OH-terminated amorphous SiO2 (4.1 OH nm⁻²), C atom (in a molecule with no bond to the surface; bonded to 3 H and C) of intact adsorbed butanal, surface concentration Γ = 0.69 nm⁻² / PBEsol ΔSCF on r2SCAN+rVV10 geometries (remark: its lab check passed, but had no case like this; one small patch, and a learned potential made the glass; the surface is metastable, as it has a lower form; at best metastable, as a reacted form is lower) / carbon 1s ionisation energy referred to the adsorbate-free surface's vacuum level after calibration against a single measured line: 289.88 eV